{"formula": "gas-phase reaction Zn(CH2Ph)Cl → ZnCl + CH2Ph", "xc": "PBE0-D3(BJ)", "r(Zn-C), leaving ligand, reactant geometry [Å]": 1.930, "total Wiberg-Mayer bond order to the leaving ligand": 0.61, "compliance-based force constant of the bond that breaks [N/m]": 220, "q_Bader(leaving ligand) in the reactant [e]": -0.33, "D_e to unrelaxed fragments [kJ/mol]": 303}
{"formula": "the gas-phase reaction ZnMe(CH2Ph) → ZnMe + CH2Ph", "xc": "PBE0-D3(BJ)", "r(Zn-C), leaving ligand, reactant geometry [Å]": 1.948, "total Wiberg-Mayer bond order to the leaving ligand": 0.50, "compliance-based force constant of the bond that breaks [N/m]": 210, "q_Bader(leaving ligand) in the reactant [e]": -0.43, "D_e to unrelaxed fragments [kJ/mol]": 305}
{"formula": "gas-phase reaction ZnEt2 → ZnEt + Et", "xc": "PBE0-D3(BJ)", "r(Zn-C), leaving ligand, reactant geometry [Å]": 1.941, "total Wiberg-Mayer bond order to the leaving ligand": 0.54, "compliance-based force constant of the bond that breaks [N/m]": 216, "q_Bader(leaving ligand) in the reactant [e]": -0.40, "D_e to unrelaxed fragments [kJ/mol]": 316}
{"formula": "gas-phase reaction ZnMe(vinyl) → ZnMe + vinyl", "xc": "PBE0-D3(BJ)", "r(Zn-C), leaving ligand, reactant geometry [Å]": 1.915, "total Wiberg-Mayer bond order to the leaving ligand": 0.52, "compliance-based force constant of the bond that breaks [N/m]": 241, "q_Bader(leaving ligand) in the reactant [e]": -0.44, "D_e to unrelaxed fragments [kJ/mol]": 366}